First-principles data

## CaO in the rock-salt structure with Ba occupying 4 of the 16 Ca sites in the cell, one quasi-random realization, no residual stress
LDA results
remark: not checked against measurements
energy relative to 0.75 rock-salt CaO + 0.25 rock-salt BaO: 185.0 meV per formula unit